DFT results

formula & symmetry & case & measured & functional & remark & result \\
\hline
ordered Cs$_{1.5}$Li$_{1.5}$P & R-3m & - & - & PBEsol+D3 & - & formation enthalpy -0.56 eV/atom \\
AgPt & P4/nmm & on the lattice of RuPt & - & DFT-r2SCAN & doubtful & free-carrier plasma energy in the c direction 4.957 eV \\
SnAl$_2$Se & I-42d & under biaxial strain of +3% in the (110) plane, other dimensions fixed & - & DFT-PBEsol & doubtful & static relative permittivity 18.2 \\
HgLiBr$_3$ & C2/m & +1% (001) biaxial strain & - & rVV10 & without LO-TO splitting & highest optical phonon frequency at Γ 270 1/cm \\
InSc$_2$N$_3$ & Immm & at 10 GPa & - & DFT-PBEsol & - & lowest Γ-point phonon frequency excluding acoustic modes (imaginary reported as negative) 149.3 1/cm; Tr(κ$_L$)/3 at 300 K 20.46 W m-1 K-1; isotropic average of the lattice thermal conductivity tensor at 300 K in the absence of isotopic disorder 20.49 W m-1 K-1 \\
NiCo$_2$Nb & P4/mmm & - & - & MACE-MPA-0 (machine-learned potential) & - & bulk modulus 249 GPa \\
ZrS$_3$ & P2$_1$/m & +3% axial strain along [010] at fixed cross-section & unstrained ZrS3 (ZrSe3 type, P21/m): smallest direct gap 2.57 eV (single crystal, E perpendicular to b, optical absorption) & r²SCAN+D3(BJ) & - & calculated smallest direct gap 1.688 eV \\
Ag4Mg2InGa & P4/mmm & - & - & DFT-HSE06 & - & calculated energy band gap 0.00 eV \\
ordered InP$_{0.5}$As$_{0.5}$ & C2/m & - & - & DFT-r2SCAN & - & density 5.085 g/cc; mean distance to the closest neighbouring atom 2.458 angstrom; length of lattice vector a 14.30 angstrom; b-axis length 4.236 angstrom; lattice parameter c 7.341 angstrom; β (conventional cell) 99.81 degrees \\
ordered Cs$_{0.5}$K$_{0.25}$Rb$_{0.25}$CaSb & I4mm & uniaxially strained by -1% along [100] & - & vdW-DF-cx & - & strain energy 0.416 meV/atom; stress along the uniaxial loading direction (positive for tension) -0.330 GPa \\
Ru$_3$NbTaHf & P4mm & - & - & HSE12 & - & calculated energy band gap 0.00 eV \\
Y$_2$SrO$_4$ & Fd-3m & - & - & r²SCAN+rVV10 & - & m$_e$* 0.46 m_e \\
TaGeP & P4/nmm & - & - & DFT-PBEsol & without LO-TO splitting & highest optical phonon frequency at Γ 358 1/cm \\
YSc3Ag4 & Im-3m & - & - & PET-OMAD-S (machine-learned potential) & - & VRH shear modulus G 29.76 GPa; Young's modulus (Voigt–Reuss–Hill average) 79.43 GPa; highest Γ-point phonon frequency of the simulation cell 198.6 1/cm; ΔH$_{mix}$ relative to YAg (Pm-3m) and ScAg (Pm-3m) 19.89 meV/atom; Poisson's ratio (Voigt–Reuss–Hill average) 0.335; longitudinal sound velocity v$_l$ (polycrystalline) 4.223 km s⁻¹ \\
Zn$_2$PBr & I-42d & - & - & DFT-PBEsol & without LO-TO splitting & highest optical phonon frequency at Γ 409 1/cm \\
Li$_2$GeSe$_2$Te & Imm2 & +1.5% (001) biaxial strain & - & DFT-PBEsol & doubtful & average ε$_∞$ 6.907; static refractive index n(0) averaged over directions 2.628 \\